[PBE+D3] Cd1 Mg1 O4 Zn2 (space group P3m1, no. 156), neutral cadmium self-interstitial, 32-atom supercell, referenced to the pure elements (remark: doubtful: it includes the strain energy of another functional's geometry): formation energy E_f = 3.18 eV
[MACE-MPA-0 (machine-learned potential)] Cu3Au-type Ag3In, neutral indium-site vacancy, in the indium-rich limit, using a cell of 32 atoms: formation energy E_f = 0.91 eV
[SevenNet-l3i5+D3(BJ) (machine-learned potential)] InGaAlN3 (space group P3m1), neutral Ga vacancy (site 1 of 2), 36-atom cell, from the pure elements: formation energy E_f = 7.43 eV
[PBEsol+D3(BJ)] Mg2 O3 Zn1 (space group P2_1/m, no. 11), neutral oxygen-site vacancy (next to 5 Mg and 1 Zn), 24-atom supercell, referenced to the pure elements (remark: doubtful: it includes the strain energy of another functional's geometry): formation energy E_f = 6.56 eV
[r2SCAN meta-GGA] Hf2 O8 Sn1 Zr1 (space group Fmm2, no. 42), neutral oxygen-site vacancy (3-fold site), 24-atom supercell, referenced to the pure elements (remark: doubtful: a label or description may not fit the structure that was computed): formation energy E_f = 3.75 eV
[SevenNet-l3i5+D3(BJ) (machine-learned potential)] MgZn2O3 (space group P3m1), neutral Mg-on-Zn antisite (site 3 of 4), 36-atom cell, from the pure elements: formation energy E_f = -2.52 eV
[SevenNet-0 (machine-learned potential)] ZrAlB4 (space group Pmmm), neutral Zr-on-Al antisite, 24-atom cell, from the pure elements: formation energy E_f = -2.98 eV
[GGA-PBEsol] Lu2CdS4 (space group I41/amd), neutral S-on-Cd antisite, 28-atom cell, from the pure elements: formation energy E_f = 3.03 eV